Within RPBE on rescaled r²SCAN geometries, a freestanding 1.79-nm-thick (100)-oriented thin film of NiSi2 (Fm-3m) (13 atomic planes, top and bottom surfaces terminated by silicon) (remark: this method missed its lab check on elements' work functions) is found to have a Φ of 4.67 eV.
atomic fluorine adsorbed as a layer on Rh(111) (in-plane cell area 1.01 nm²) was studied in rev-vdW-DF2 (remark: at best metastable in rev-vdW-DF2; may be far too high, as forms that rebuild the surface were set aside), where its Φ(θ = 19.9 nm⁻²) equals 8.54 eV and its average Bader charge per adsorbate at a coverage of 19.9 nm⁻² equals -0.44 e.
A free-standing 0.91 nm thick (111) film of Mo (Im-3m) (10 atomic layers) was studied in PBEsol on rescaled r²SCAN geometries (remark: this method missed its lab check on elements' work functions), where its Φ equals 4.03 eV.
F adatoms on the Al-terminated (110) surface of γ-TiAl (in-plane cell area 1.37 nm²) was studied in rev-vdW-DF2 (remark: the surface itself rearranges; lies above a mixture of thinner and denser layers in rev-vdW-DF2), where its Φ(θ = 15.3 nm⁻²) equals 4.75 eV, its Φ(θ = 17.5 nm⁻²) equals 4.82 eV and its average Bader charge per adsorbate at a coverage of 17.5 nm⁻² equals -0.91 e.
Within r²SCAN+rVV10, ruthenium (0001) surface, bare before adsorption, with 15.9 × 10¹⁴ N atoms/cm² adsorbed (surface area of 0.76 nm² per cell) (remark: a rebuilt layer, which a real surface needn't reach; this method missed its lab check on level shifts) is found to have an electron work function of 5.64 eV and a shift in work function (ΔΦ) caused by the surface modification of 0.56 eV.
Within RPBE//r²SCAN+rVV10, iridium (111) surface, bare before adsorption, with 11.8 × 10¹⁴ I atoms/cm² adsorbed (surface area of 0.76 nm² per cell) (remark: a rebuilt layer, which a real surface needn't reach; r2SCAN+rVV10 missed its lab check on level shifts) is found to have an electron work function of 5.97 eV and a shift in work function (ΔΦ) caused by the surface modification of 0.61 eV.
Within RPBE//r²SCAN+rVV10, initially unpassivated NiAl(110) with fluorine adsorbed to an areal density of 13.0 atoms/nm² (surface area of 0.92 nm² per cell) (remark: a rebuilt layer, which a real surface needn't reach; r2SCAN+rVV10 missed its lab check on level shifts) is found to have an electron work function of 4.30 eV and a shift in work function (ΔΦ) caused by the surface modification of -0.32 eV.
Within r²SCAN+rVV10, the clean (100) surface of copper (A = 1.01 nm² per cell) is found to have a workfunction of 4.66 eV.
Within PBEsol on rescaled r²SCAN geometries, a freestanding 0.87-nm-thick (111)-oriented thin film of TiSi2 (Fddd) (14-atomic-layer slab, Si termination on both sides, each truncated 0.28 Å above the underlying Si layer, axes chosen so that a < b < c) (remark: this method missed its lab check on elements' work functions; partly reconstructed from the ideal cut) is found to have a Φ of 4.98 eV.
A freestanding 1.88-nm-thick (0001)-oriented thin film of TaN (P-6m2) (13 atomic planes, top and bottom surfaces terminated by tantalum) was studied in PBEsol on rescaled r²SCAN geometries (remark: this method missed its lab check on elements' work functions), where its Φ equals 5.17 eV.
Within r²SCAN+rVV10, the coherent W/ZrN(100) film-substrate system, with W strained to the bare substrate (film thickness 1 ML) is found to have a surface work function of 4.16 eV, a min. distance, first deposited layer to substrate nitrogen atoms of 2.00 Å, a Bader atomic charge averaged over the first layer of -0.05 e, a magnitude of the Hirshfeld spin population N↑ − N↓ per atom in the top layer of 1.37 Bohr magnetons and a surface-layer d-band centre with respect to the Fermi level of 0.17 eV.
An isolated [111] wire in vacuum, 1.33 nm in diameter, of AlIr (Pm-3m) (wire stoichiometry Al27Ir27, 54 atoms in the 1D unit cell) was studied in PBEsol on rescaled r²SCAN geometries (remark: this method missed its lab check on elements' work functions), where its Φ equals 5.01 eV.
Within r²SCAN+rVV10, one Mo atom on free-standing pristine graphene, at 6% biaxial tension (where it lands, in a periodic sheet of 72 atoms) is found to have an E_vac − EF on the atom's side of 4.10 eV.
Within rev-vdW-DF2//r²SCAN+rVV10, platinum (111) surface, bare before adsorption, with 15.0 × 10¹⁴ O atoms/cm² adsorbed (surface area of 0.80 nm² per cell) (remark: a rebuilt layer, which a real surface needn't reach; r2SCAN+rVV10 missed its lab check on level shifts; r2SCAN+rVV10's magnetism here may be an artefact) is found to have an electron work function of 6.28 eV and a shift in work function (ΔΦ) caused by the surface modification of 0.36 eV.
A freestanding 0.77-nm-thick (100)-oriented thin film of NiSi (Pnma) (12-atomic-layer slab, Si-terminated on both sides, unrelaxed spacing of 0.87 Å to the subsurface Ni layer, ordered F adlayer of 5.4 atoms/nm² on the top surface) was studied in PBEsol on rescaled r²SCAN geometries (remark: this method missed its lab check on elements' work functions), where its mean work function φ (upper and lower surfaces) equals 5.40 eV.
Within rev-vdW-DF2, OH adsorbed on Al/Co-terminated CoAl(110) (in-plane cell area 0.91 nm²) is found to have a Φ(θ = 1.1 nm⁻²) of 4.49 eV, an average Bader charge per adsorbate at a coverage of 1.1 nm⁻² of -0.75 e, a Φ(θ = 4.4 nm⁻²) of 3.26 eV and an average Bader charge per adsorbate at a coverage of 4.4 nm⁻² of -0.86 e.